DFT results

HSE gives orthorhombic Ca2MgPAs in Cmc2_1 an E_form of -1.19 eV atom⁻¹.